Simulation summary

| Compound | Symmetry | System | Functional | Ir IS vs. Ir metal [mm/s] |
|---|---|---|---|---|
| YIrH3 | No. 63 | 193Ir Mössbauer spectroscopy | DFT-r2SCAN | 0.30 |
| IrAsSe | P213 | 193Ir Mössbauer spectrum | DFT-r2SCAN | -0.46 |
| TaNiRuIr | Pmmm | 193Ir Mössbauer spectrum | DFT-r2SCAN | 1.15 |
| Sr2IrSn2 | C2/m | 193Ir Mössbauer spectrum | DFT-r2SCAN | 0.09 |
| La4IrPd2 | No. 12 | 193Ir Mössbauer spectroscopy | DFT-r2SCAN | 3.68 |
| La2Ni4IrSn3 | No. 115 | 193Ir Mössbauer spectroscopy | DFT-r2SCAN | 0.71 |
| Na6IrO6 | R-3 | 193Ir Mössbauer spectrum | DFT-r2SCAN | 0.81 |
| CmIrH6 | No. 166 | 193Ir Mössbauer spectroscopy | DFT-r2SCAN | 0.77 |
| Sc6IrPt5 | No. 65 | 193Ir Mössbauer spectroscopy | DFT-r2SCAN | 1.64 |
| IrO2 | P42/mnm | 193Ir Mössbauer spectrum | DFT-r2SCAN | -0.92 |
| Ba2IrAu3Sn4 | No. 115 | 193Ir Mössbauer spectroscopy | DFT-r2SCAN | -0.45 |
| IrZn2 | No. 139 | 193Ir Mössbauer spectroscopy | DFT-r2SCAN | -1.02 |